DFT results

Compound & Symmetry & Functional & Result & expt. \\
\hline
NaAcF4 & P3 & DFT-r2SCAN & D$_{calc}$ 6.05 g/cm^3; E$_{hull}$ (compound itself excluded from the hull) 33 meV/atom; cohesive energy (E$_{coh}$) 5.36 eV per atom & - \\
Eu$_6$Pb$_2$NF & Fm$\bar{3}$m & DFT-r2SCAN & D$_{calc}$ 8.56 g/cm^3; E$_{hull}$ (compound itself excluded from the hull) -18 meV/atom; cohesive energy (E$_{coh}$) 3.80 eV per atom; DOS(E$_F$) 0.31 per eV per atom & - \\
KZnSb & P6$_3$/mmc & optB86b-vdW & D$_{calc}$ 4.08 g/cm^3; E$_{hull}$ (compound itself excluded from the hull) -84 meV/atom & - \\
Lu2Pt3Si5 & Ibam & DFT-r2SCAN & D$_{calc}$ 10.76 g/cm^3; cohesive energy (E$_{coh}$) 5.84 eV per atom; DOS(E$_F$) 0.251 per eV per atom & - \\
LiCuCr$_2$O$_6$ & R3 & DFT-r2SCAN & D$_{calc}$ 4.84 g/cm^3; E$_{hull}$ (compound itself excluded from the hull) 92 meV/atom; cohesive energy (E$_{coh}$) 4.74 eV per atom; DOS(E$_F$) 0.39 per eV per atom & - \\
MnCo$_4$P & R3m & DFT-r2SCAN & D$_{calc}$ 7.78 g/cm^3; cohesive energy (E$_{coh}$) 4.42 eV per atom; DOS(E$_F$) 0.277 per eV per atom & - \\
Cs$_3$KCl$_4$ & Pm$\bar{3}$m & DFT-PBE & D$_{calc}$ 2.87 g/cm^3; E$_{hull}$ (compound itself excluded from the hull) 24 meV/atom; cohesive energy (E$_{coh}$) 3.07 eV per atom & - \\
pyrite-type platinum diantimonide & Pa$\bar{3}$ & r²SCAN+rVV10 & D$_{calc}$ 10.71 g/cm^3; E$_{hull}$ (compound itself excluded from the hull) -199 meV/atom; cohesive energy (E$_{coh}$) 4.43 eV per atom & density 10.97 g/cm³ (geversite, X-ray density) \\
YCo2Ga5 & P4/mmm & DFT-r2SCAN & D$_{calc}$ 7.48 g/cm^3; E$_{hull}$ (compound itself excluded from the hull) 104 meV/atom; cohesive energy (E$_{coh}$) 3.79 eV per atom; DOS(E$_F$) 0.38 per eV per atom & - \\
Rh$_2$NiSn & Fm$\bar{3}$m & DFT-r2SCAN & D$_{calc}$ 11.00 g/cm^3; cohesive energy (E$_{coh}$) 4.97 eV per atom & - \\
Ca$_2$LaAl$_4$B$_{12}$ & P4/mmm & DFT-PBE & D$_{calc}$ 3.09 g/cm^3; cohesive energy (E$_{coh}$) 5.46 eV per atom; DOS(E$_F$) 0.18 per eV per atom & - \\
Tl3PaSe4 & P2/c & r²SCAN+rVV10 & D$_{calc}$ 7.75 g/cm^3; E$_{hull}$ (compound itself excluded from the hull) -43 meV/atom; cohesive energy (E$_{coh}$) 4.05 eV per atom & - \\